1. ScMnAsO [#129], moments aligned ↑↑↓↓: HSE calculated band gap 0.00 eV
2. VCo4Ge6 [#121]: r²SCAN density 7.610 g/cm³, mean distance to the nearest neighbour 2.317 Å, lattice constant a 6.090 Å, lattice constant c 8.500 Å, mean distance from the V site to its 16 nearest neighbours 3.033 Å
3. TiCr5Ga2 [#115], +3% uniaxial deformation along [100], cell otherwise fixed: GGA-PBEsol density of states within about 0.2 eV of the Fermi level 0.795 states/eV per atom, energy relative to the unstrained cell 11.53 meV/atom, uniaxial stress, positive in tension 9.978 GPa
4. Cd3S2Se [R3m]: LDA formation energy -0.62 eV per atom
5. RuCoAg2Al6 [#156], -2.4% isotropic strain within the (10-10) plane: r²SCAN volume 15.4 Å³ per atom
6. Pb2FeBiO6 [#225]: AM05 (remark: doubtful) volume 13.5 Å³ per atom
7. AgNi2VS4 [#111]: GGA-PBEsol (remark: doubtful: the average over energy may be far from the value at the Fermi level itself, and can even change the other way) density of states within about 0.2 eV of the Fermi level 0.806 states/eV per atom
8. tantalum(IV) oxide (TaO2) [#141]: v2-sregTM density of states within about 0.2 eV of the Fermi level 0.222 states/eV per atom
9. YPt2Al [P63/mmc]: r²SCAN density 11.28 g/cm³, mean distance to the nearest neighbour 2.686 Å, lattice constant a 4.313 Å, lattice constant c 9.247 Å, mean distance from the Pt site to its 11 nearest neighbours 2.867 Å
10. ZrPt4Au4 [#139]: PET-OMat-S (machine-learned potential) volume 17.0 Å³ per atom
11. cesium trichlorocobaltate(II) (CsCoCl3) [#194], +2.25% equibiaxial strain in (0001), other strain components zero: r²SCAN net magnetic moment 0.60 μB per atom
12. MgPb2SSe2 [Cmc21]: r²SCAN mean electron effective mass 0.20 electron masses
13. TaAg8 [I4/mmm], +0.8% biaxial strain in the (001) plane: HSE density of states within about 0.2 eV of the Fermi level 0.508 states/eV per atom
14. orthorhombic zinc germanium dinitride: HSE06@PBE calculated smallest direct gap 3.251 eV [experiment: band gap 3.4 eV (photoluminescence)]
15. Sc2MnNi2 [#71]: GGA-PBEsol (remark: not the ground state) net magnetic moment 0.56 μB per atom
16. Zr2V2SiGe [#107]: PBEsol+DMFT largest lasting moment of a d shell in the paramagnet 0.231 μB, largest instantaneous moment of a d shell 1.872 μB, mass enhancement of the quasiparticles 1.211
17. LiCa2AgCl6 [#146], at 1 gigapascals: N12 median energy of the optical transitions 9.137 eV
18. Mg4VO5 [I4/m], spins 120° spiral: AM05 largest spin moment on one atom 2.073 μB, energy relative to the parallel start -75.98 meV per V atom
19. BaSrY2O5 [#2], +1.5% equibiaxial strain in (001), other strain components zero: optB88-vdW calculated band gap 3.13 eV
20. Fe2CoAlC [P4/mmm]: GGA-PBEsol lattice constant a 3.699 Å, lattice constant c 3.696 Å, density 6.881 g/cm³, mean distance to the nearest neighbour 2.002 Å, shortest distance from Al to its first shell of neighbours 2.615 Å, longest distance from Al to its first shell of neighbours 2.616 Å
21. YAgSn2S4 [P2/m]: M11 calculated band gap 5.43 eV
22. SrCoCuGe2 [#119], same cell size and shape as SrPdCuGe2: vdW-DF-cx net magnetic moment 0.18 μB per atom
23. Co5Al [P4/mmm]: GGA-PBEsol elastic constant C13 200.4 GPa, elastic constant C33 249.3 GPa, elastic constant C44 168.4 GPa, largest spin moment on one atom 1.725 μB, Poisson's ratio (Hill average) 0.311, longitudinal speed of sound in a polycrystal 6.381 km/s
24. NaSmSe2 [#166]: GGA-PBEsol formation energy -1.54 eV per atom